We ran LDA on trigonal Sn4Pb9Si3 (No. 156) and found that its average volume per atom is 32.4 A^3/atom.